Crystal  Symmetry  Case  Method  Remark  Result
Y2Rh2In  Immm  (010) surface, 11.6 Å film  r²SCAN+D3(BJ)  -  density of states within about 0.2 eV of the Fermi energy 0.629 states/eV per atom
Ca<sub>8</sub>Mg<sub>2</sub>Rh  #12  (001)-oriented surface, 20.1 Å film  DFT (PBEsol)  -  density of states within about 0.2 eV of the Fermi energy 0.965 states/eV per atom
CaRuSn  -  (100)-oriented film, about 9 Å thick (on the ordered crystal's own axes), with Y for the outermost Ca  EV93  -  density of states within about 0.2 eV of the Fermi energy 0.703 states/eV per atom
RuZn3  -  (100) film, about 7 Å thick, with Li for the outermost Zn  DFT (PBEsol)  -  density of states within about 0.2 eV of the Fermi energy 0.623 states/eV per atom; electron spin polarization in an energy window around E<sub>F</sub> -12.08 %; maximum local spin moment 0.348 μB
NpAsS  P4/nmm  (100) surface, 3.8 Å film  DFT (PBEsol)  -  density of states within about 0.2 eV of the Fermi energy 2.582 states/eV per atom; electron spin polarization in an energy window around E<sub>F</sub> 96.41 %; maximum local spin moment 3.321 μB
HfAu5  Cmmm  (010) surface, 6.0 Å film  vdW-DF-C09  -  density of states within about 0.2 eV of the Fermi energy 0.793 states/eV per atom
InNSc<sub>2</sub>  -  (10-10)-oriented film, about 14 Å thick (on the ordered crystal's own axes), with Tl for the outermost In  DFT-LDA  -  density of states within about 0.2 eV of the Fermi energy 0.697 states/eV per atom
RhRu<sub>5</sub>  #187  (11-20)-oriented surface, 4.0 Å film  hybrid DFT (HSE06)  -  density of states within about 0.2 eV of the Fermi energy 0.886 states/eV per atom
N<sub>5</sub>Nb<sub>4</sub>  #87  (100)-oriented surface, 10.2 Å film  hybrid DFT (HSE06)  -  density of states within about 0.2 eV of the Fermi energy 0.225 states/eV per atom
Sc2AsSe  R-3m  (11-20) surface, 9.5 Å film  DFT (PBEsol)  -  density of states within about 0.2 eV of the Fermi energy 0.483 states/eV per atom
Al<sub>6</sub>Ni<sub>5</sub>Ru  #65  (010)-oriented surface, 18.4 Å film  DFT-LDA  -  density of states within about 0.2 eV of the Fermi energy 0.485 states/eV per atom
Ti2MoAl3  -  (100) film, about 8 Å thick (on the ordered crystal's own axes), with Ge for the outermost Al  DFT (PBEsol)  -  density of states within about 0.2 eV of the Fermi energy 0.666 states/eV per atom
CoPdNi2  P4/mmm  (110) surface, 7.3 Å film  HSE12s  doubtful: the cells may be in different spin or electronic states, so their differences needn't come from the stated change  density of states within about 0.2 eV of the Fermi energy 0.220 states/eV per atom; electron spin polarization in an energy window around E<sub>F</sub> 3.82 %; maximum local spin moment 2.441 μB
MoNNb  #129  (101)-oriented surface, 11.4 Å film  DFT (PBEsol)  -  density of states within about 0.2 eV of the Fermi energy 0.521 states/eV per atom
Pd2InGa  P63/mmc  -  DFT (PBEsol)  -  density of states within about 0.2 eV of the Fermi energy 0.280 states/eV per atom; G<sub>VRH</sub> 46.78 GPa; VRH Young's modulus 125.8 GPa; C<sub>11</sub> 205.2 GPa; C<sub>12</sub> 110.8 GPa; C<sub>13</sub> 112.2 GPa
CGaTi<sub>2</sub>  #166  (11-20)-oriented surface, 4.6 Å film  DFT (PBEsol)  -  density of states within about 0.2 eV of the Fermi energy 0.780 states/eV per atom